Calculated properties

Crystal; System; Method; Remark; Result
elementary step CH₃CH₂CH₃* + * → CH₃CH₂CH₂* + H* on Mo(110); -; optB88-vdW//rev-vdW-DF2; not checked against measurements; energy change of the surface reaction, each species adsorbed on its own -0.61 eV
hydroxylated wurtzite ZnO(0001) (5.6 bridging OH nm⁻²); reaction O-H* + Zr(NMe2)4 → O-Zr(NMe2)3* + HNMe2 (first ligand exchange), cell cross-section 1.08 nm² parallel to the surface; RPBE//r²SCAN+rVV10; "not checked against measurements; other bonds change too; the polar slab has an unscreened field"; "reaction energy after desorption of the gaseous product, relative to the separated reactants -0.91 eV; reaction energy from separated reactants to adsorbed products, before desorption -0.79 eV; E_des (product) -0.12 eV"